[DFT (r2SCAN)] orthorhombic yttrium ruthenium aluminum carbide (YRu2AlC) (space group Cmcm, no. 63): shear modulus = 56.8 GPa, elastic modulus (E) = 153 GPa, Poisson ratio = 0.34, theoretical density = 7.02 g/cc, bulk modulus under hydrostatic loading = 162 GPa, Ranganathan–Ostoja-Starzewski anisotropy index = 0.62
[DFT (r2SCAN)] rhombohedral Y-Zr-Ni compound Y2ZrNi9 (space group R-3m, no. 166): shear modulus = 64.7 GPa, elastic modulus (E) = 170 GPa, Poisson ratio = 0.32, theoretical density = 8.04 g/cc, bulk modulus under hydrostatic loading = 155 GPa, Ranganathan–Ostoja-Starzewski anisotropy index = 0.16